Simulation summary

Q: What does r2SCAN give for oxygen-deficient ferroelectric o-phase HfO2 (Pca2_1), uncompensated, O-site vacancy fraction 1.56% ((111) film at 0% biaxial strain, Hf32O63 cell, uniform polarization reversal with oxygen crossing the cation planes, through Pbcm) (remark: not checked against measurements)?
A: The energy barrier to polarisation reversal, ΔEb is 177.6 meV per formula unit, the ΔE between final and initial polarization states, E_final − E_initial, with dopants kept on their original sites is 0.0 meV per formula unit and the spontaneous polarisation along c, taken as half the switched charge is 68.8 μC/cm².

Task: estimate the ωB97M-V//ωB97X-D3(BJ) result for fragmentation of a free AsCl molecule into atomic arsenic and the Cl⁻ anion upon electron capture (remark: not checked against measurements).
Answer: thermochemical onset at 0 K -0.41 eV

Q: What does a mean-field microkinetic model on r2SCAN+rVV10//rev-vdW-DF2 (worse than guessing on published processes) give for thermal ALD, film: NiSi2, starting surface: NiSi2(111), Si-terminated, pulse sequence: NiCl2, SiH4, H2 (doses: 10 Pa for 2 s then 100 Pa for 10 s then 100 Pa for 10 s, with 5 s purges) (remark: this model missed its lab check; growth from the precursor alone may be false; some by-products' volatility is assumed; saturation is unsure, as dense layers rebuild the surface; self-limited growth; the amount may depend on the film's assumed reach)?
A: The net growth per cycle (GPC) of Ni at 400 °C is 15 atoms/nm² and the net growth per cycle (GPC) of Si at 400 °C is 21 atoms/nm².

Q: What does PBE0-D3(BJ)/SMD//B3LYP-D4 give for H3PO4-assisted hydrolysis of the Si–N bond in SiH3-NHSiH3 (a cluster model of H-rich nitride or polysilazane) in aqueous solution (3 further explicit waters, etchant at 1 mol/L, associative path) (remark: this method missed its lab check; ωB97M-V's Si-N barriers are far below those from measured etch rates)?
A: The maximum Gibbs energy rise from the reactants or any minimum to a later transition state at 25 °C is 51.7 kJ/mol and the log10 of the pseudo-first-order Eyring rate constant per bond in s⁻¹ at 25 °C and 1 mol/L etchant is 3.7.

Q: What does ωB97M(2)//PBE0-D3(BJ) give for the gas-phase reaction Hf(OMe)3(OiPr) → Hf(OH)(OMe)3 + propene (remark: not checked against measurements)?
A: The reaction enthalpy change, ΔH_rxn (298 K) is 71.3 kJ/mol.

Q: What does r2SCAN + a Boltzmann size-effect model give for D022-Ga3Ti ((110) top surface, current in that plane and perpendicular to [1-11], single crystal with fully diffuse surfaces) (remark: not checked against measurements; its bulk resistivity comes from a calculation that missed its lab check)?
A: The thin-film resistivity at 295 K and 5 nm thickness is 19.9 μΩ cm, the thin-film resistivity at 295 K and 10 nm thickness is 15.9 μΩ cm and the thin-film resistivity at 295 K and 20 nm thickness is 13.8 μΩ cm.

Task: estimate the CCSD(T)//ωB97X-D3(BJ) result for gaseous CF3CH2OH (name: 2,2,2-trifluoroethanol) (remark: not checked against measurements; the ion is at best metastable).
Answer: adiabatic electron affinity EA_ad (anion fragments into a weakly bound complex) -0.30 eV and anion vertical detachment energy (anion consists of loosely bound fragments) 4.79 eV

Q: What does PBEsol + a Boltzmann size-effect model give for D022 tantalum trialuminide [I4/mmm, tetragonal] (averaged over orientations, single crystal with fully diffuse surfaces, D022 structure) (remark: not checked against measurements; its bulk resistivity comes from a calculation that missed its lab check)?
A: The thin-film resistivity at 295 K and 5 nm thickness is 77.1 μΩ cm, the thin-film resistivity at 295 K and 10 nm thickness is 52.9 μΩ cm, the thin-film resistivity at 295 K and 20 nm thickness is 39.1 μΩ cm and the thin-film resistivity at 295 K and 50 nm thickness is 29.6 μΩ cm.

Q: What does PBEsol (partly with r2SCAN force constants) + T-matrix and Boltzmann transport give for Mg at an interstitial site in cubic diamond (carbon) (charge +2, no free-carrier scattering, 1e20 defects/cm³, 300 K, relaxation-time approximation) (remark: the same calculation in r2SCAN missed its lab check on dopants that give free carriers; from a small supercell, whose images affect the defect strongly)?
A: The frequency below which phonons contribute 50% of κL is 4.2 THz and the mean free path below which phonons carry 50% of the heat is 2600 nm.

Task: estimate the transition-state theory on HSE06-D3(BJ)//r2SCAN+rVV10 result for the reaction SiH3CH3(g) → SiH3* + CH3* (dissociative adsorption) at two bonded surface atoms (bare Ge and bare Ge) on H-covered Ge(110) surface, apart from the reacting sites (1.36 nm² cell) (remark: r2SCAN+rVV10 missed its lab check on barriers).
Answer: log10 of the number of barrier crossings per second per free site from the gas at 1 Torr, 300 °C -8.8, log10 of the number of barrier crossings per second per free site from the gas at 1 Torr, 400 °C -7.3, log10 of the number of barrier crossings per second per free site from the gas at 1 Torr, 500 °C -6.1, base-10 logarithm of the rate constant (s⁻¹) at 300 °C, with the adsorbed state as the initial state -2.9, base-10 logarithm of the rate constant (s⁻¹) at 400 °C, with the adsorbed state as the initial state -0.7 and base-10 logarithm of the rate constant (s⁻¹) at 500 °C, with the adsorbed state as the initial state 0.9

Q: What does PBE0-D3(BJ) give for gaseous [BCl3]2?
A: The d_B-Cl (central atom-ligand bond) is 1.735 Å, the q(B) of the central atom, IAO is 0.13 e, the atoms-in-molecules (AIM) charge of the central B atom is 2.07 e and the internuclear distance between the central atoms is 3.876 Å.

Q: What does PBEsol give for gallium arsenide [F-43m, cubic] (in uniaxial strain normal to (100), lateral lattice held)?
A: The true stress at 18% tensile strain is 14.7 GPa, the true stress at 21% tensile strain is 16.0 GPa, the true stress at 24% tensile strain is 17.0 GPa, the true stress at 27% tensile strain is 17.7 GPa, the true stress at 30% tensile strain is 18.2 GPa and the true stress at 33% tensile strain is 18.4 GPa.

Q: What does r2SCAN+rVV10//rev-vdW-DF2 give for CHCHC* → CCHC* + H* on Rh(111) precovered with 4.0 I/nm² (1.01 nm² cell) (remark: not checked against measurements; the slab's lower magnetic state isn't used)?
A: The reaction energy at infinite separation of the adsorbed species is 0.31 eV.

Task: estimate the r2SCAN+rVV10//rev-vdW-DF2 result for SiCl3CH3(ads) → CH3(ads) + SiCl3(ads) on Cu(111) (remark: the same calculation in rev-vdW-DF2 missed its lab check; a lower path, on which other bonds change too, may exist; only an estimate, as no saddle converged; further bonds break past the saddle).
Answer: Ea from the adsorbed reactant 1.23 eV and TS energy vs. gas-phase reactant 0.69 eV

Task: estimate the rev-vdW-DF2 result for an ordered monolayer of the aminosilane C14H16F17NSi (O-H* + R-SiMe2(NMe2) → O-SiMe2R* + HNMe2, R = 1H,1H,2H,2H-perfluorodecyl) on β-Si3N4(0001) surface with 6.0 OH/nm² and 6.0 NH/nm² (2 molecules per nm², 1 per cell) (remark: this kind of calculation missed its lab check; such changes were mostly too negative).
Answer: coating-induced work function change Δφ from the vacuum level shift under flat-band conditions -0.13 eV

Task: estimate the scalar-relativistic Hartree-Fock result for an isolated pair of neutral P and Rb atoms (lowest electronic state found, head-on collision, by centre-of-mass energy) (remark: not checked against measurements).
Answer: apsis of the collision at 1 eV 2.449 Å, apsis of the collision at 3 eV 2.166 Å, apsis of the collision at 10 eV 1.688 Å, apsis of the collision at 30 eV 1.364 Å, apsis of the collision at 100 eV 1.053 Å and apsis of the collision at 300 eV 0.763 Å

Task: estimate the scalar-relativistic CCSD(T) result for an isolated pair of neutral K and Se atoms (lowest electronic state found, head-on collision, by centre-of-mass energy) (remark: not checked against measurements).
Answer: apsis of the collision at 1 eV 2.032 Å, apsis of the collision at 3 eV 1.898 Å, apsis of the collision at 10 eV 1.641 Å, apsis of the collision at 30 eV 1.342 Å, apsis of the collision at 100 eV 1.046 Å and apsis of the collision at 300 eV 0.775 Å

Task: estimate the r2SCAN result for the bound O–vacancy pair, with the vacancy on the Al site, in purple plague [Fm-3m, cubic] (O next to 3 Al, one Au atom moved from its own site to a site of Al, including the vacancy's formation, O taken from O2 gas, removed Al referred to the pure element) (remark: not checked against measurements).
Answer: dissolution energy neglecting zero-point vibrations -0.88 eV and solution energy E_sol including zero-point energy -0.85 eV

Q: What does DD-r2SCAN give for F on the O site adjacent to H at an interstitial site in baddeleyite-type hafnia (on the O site with 3 Hf neighbours at a mean 2.08 Å, net spin 1 μB at charge +1 and 0 μB at charge 0, in a metastable form at charge 0) (remark: one charge is never the lowest (negative U); a lower electronic state was found; such values missed their lab check)?
A: The reorganization energy in charge state +1, from the optimized geometry of charge state 0 is 0.84 eV, the mean number of phonons emitted (Huang–Rhys factor) on relaxing in charge state +1 from the charge 0 geometry is 23, the ħΩ (charge +1, +1/0 configuration coordinate) is 29 meV, the reorganization energy in charge state 0, from the optimized geometry of charge state +1 is 0.62 eV, the mean number of phonons emitted (Huang–Rhys factor) on relaxing in charge state 0 from the charge +1 geometry is 16 and the ħΩ (charge 0, +1/0 configuration coordinate) is 28 meV.

Q: What does PBEsol ΔSCF on r2SCAN+rVV10 geometries give for an N atom (in C4H12N, which has no bond to the surface; bonded to 3 H and C; donating 2 H bonds to O) of reacted BuNH2 (turned into C4H12N (with H from the slab, with no bond to the surface)) on hydroxylated anatase TiO2(001) surface (4.7 terminal OH/nm²) (coverage 0.78 per nm²) (remark: not checked against measurements; the real surface's full reconstruction is left out; other products may be lower)?
A: The core-level N 1s binding-energy shift (relative to N bonded to 2 H and C in gaseous BuNH2) is 2.36 eV.

Q: What does HSE06 on r2SCAN+rVV10 geometries give for a 4-layer stack of InSe in AbbA CaaC AccA CaaC stacking (sites lettered from the bottom, anions in capitals) (remark: not checked against measurements)?
A: The atom-averaged electrostatic potential of layer 2 minus that of layer 1 (counting from the bottom) is 12.6 mV, the atom-averaged electrostatic potential of layer 3 minus that of layer 2 (counting from the bottom) is -1.1 mV and the atom-averaged electrostatic potential of layer 4 minus that of layer 3 (counting from the bottom) is -12.8 mV.

Task: estimate the r2SCAN result for the 11 O atoms (those within 4 Å of the defect) at an O vacancy holding one H (charge -1; as H on metal; the missing O was bonded to 2 In and 1 Zn; nearest metals Zn at 1.8 Å, In at 2.1 Å, In at 2.3 Å, In at 3.3 Å and In at 3.4 Å) in amorphous oxide with a metal composition of In:Ga:Zn = 2:1:3 (remark: not checked against measurements; a learned potential made the glass; metals trap two of the electrons, and in HSE06 such forms are almost never as stable as charge +1; includes a lasting rearrangement of the glass; without the cell's charged background, about 0.2 eV higher per unit of positive charge).
Answer: site-averaged initial-state O 1s CLBE shift relative to the same sites without the defect 0.11 eV

Q: What does r2SCAN ΔSCF on HSE06 geometries give for an N atom (bonded to 2 Si at 1.69 Å with an angle of 131°; 4.8 Å from the defect's centre; 1.6 Å into the amorphous Si3N4 from the interface at the N face (000-1) of GaN) at an N vacancy (charge -1; 5.5 Å into the amorphous Si3N4 from the interface at the Ga face (0001) of GaN) in a stack of Si3N4 on the polar faces of GaN (remark: atoms' shifts narrowly missed their lab check; one small model of the interface; includes a wider rearrangement of the stack; atoms move off their sites; a bond of the stack has broken; includes this model's interface dipole)?
A: The N 1s XPS peak shift towards higher binding energy from the mean peak position inside defect-free GaN is -1.23 eV.

Task: estimate the ωB97M-V//ωB97X-D3(BJ) result for the gas-phase dissociation SiH(OEt)2⁻ → SiH(OEt) + OEt⁻ (remark: not checked against measurements).
Answer: energy change on dissociation at 0 K 2.97 eV

Q: What does HSE06 on r2SCAN geometries give for an O atom (bonded to 1 In, 1 Ga and 1 Zn; 2.89 Å from the defect) at interstitial H (charge -1; as H on metal; nearest metals Ga at 1.7 Å, Zn at 1.8 Å, Ga at 3.1 Å, In at 3.4 Å and In at 3.5 Å) in amorphous InGaZnO4 of low density (4.75 g/cm³) (remark: such values missed their lab check; a learned potential made the glass; usually not the lowest form at this charge)?
A: The ¹⁷O NMR quadrupolar coupling parameter C_Q is 5.12 MHz.

Q: What does r2SCAN+rVV10 + SOC give for Se-site Ti in free-standing 1T-PtSe2 single layer (remark: the same atoms are lower as another defect; such values missed their lab check)?
A: The ε(0/1−) − Ev is 1.20 eV, the Ec − ε(0/1−) is 0.20 eV and the ε(0/-1) − E_vac is -4.55 eV.

Q: What does RPBE give for a single Cu adatom at a B step (with a triangular microfacet) of fcc Co(111)?
A: The energy at the lower step edge relative to the terrace is -0.374 eV.

Task: estimate the CCSD(T)//ωB97X-D3(BJ) result for the gas-phase dissociative ionization e⁻ + CH3CF2CH3 → CH3CFCH3⁺ + F + 2 e⁻ (parent molecule: 2,2-difluoropropane).
Answer: thermochemical onset at 0 K 12.36 eV

Q: What does r2SCAN+rVV10 give for Mg and Zr co-doped wurtzite Al0.75Sc0.25N (2.08% and 2.08% of cation sites, respectively) (stress-free, one quasi-random Al34Sc12ZrMgN48 cell)?
A: The mean qB(Al) is 2.49 e, the mean qB(Sc) is 1.89 e, the mean qB(Mg) is 1.69 e, the mean qB(Zr) is 2.32 e and the mean qB(N) is -2.32 e.

Q: What does r2SCAN+rVV10 give for the etch step HBr(g) → Br (on 1 Ga) + H (on 1 OH) (HBr splitting its H-Br bond, starting over Ga and O) on hydroxylated β-Ga2O3(010), with 5.8 terminal OH and 5.8 bridging OH per nm² (1.37 nm² cell) (remark: not checked against measurements)?
A: The reactant adsorption energy (negative if bound) is -0.36 eV, the product energy relative to the separated reactants is -1.29 eV and the energy of the same dissociation (from the separated reactants to its lowest product found, which may be bonded otherwise than in the equation) is -1.45 eV.

Q: What does r2SCAN+rVV10 give for atomic F adsorbed on fluorinated monoclinic ZrO2(001), with 7.5 bridging F per nm² (coverage 0.93 per nm²)?
A: The shortest F_ads–Zr_surf bond distance is 1.92 Å.

Task: estimate the r2SCAN with HSE06 band edges + a polaron self-interaction correction result for F at an interstitial site in zincite (zinc oxide) (in the growth that favours it most, with chemical potentials relative to the elements of -2.81 eV for F) (remark: a lower state may be missing; not checked against measurements).
Answer: charge-state 0 formation energy (EF at the VB maximum) 2.99 eV